First-principles data

Q: What does r²SCAN give for tetragonal ZnIn2Ga8 intermetallic (P4/mmm)?
A: The volume-normalised absorption cross-section of a small spherical particle in water over 400–700 nm is 4.5 μm²/μm³ and the volume-normalised absorption cross-section of a small spherical particle in water over 700–1350 nm is 1.1 μm²/μm³.

Task: estimate the r²SCAN result for hexagonal magnesium aluminum boride Mg2Al3B10 (P6/mmm).
Answer: volume-normalised absorption cross-section of a small spherical particle in water over 400–700 nm 31 μm²/μm³ and volume-normalised absorption cross-section of a small spherical particle in water over 700–1350 nm 9.7 μm²/μm³

Q: What does r²SCAN give for cubic platinum aluminum boride Pt6Al2B (Fm-3m)?
A: The volume-normalised absorption cross-section of a small spherical particle in water over 400–700 nm is 13 μm²/μm³ and the volume-normalised absorption cross-section of a small spherical particle in water over 700–1350 nm is 2.3 μm²/μm³.

Q: What does r²SCAN give for trigonal Ca2MgGa6 intermetallic (P-3m1)?
A: The volume-normalised absorption cross-section of a small spherical particle in water over 400–700 nm is 12 μm²/μm³ and the volume-normalised absorption cross-section of a small spherical particle in water over 700–1350 nm is 3.4 μm²/μm³.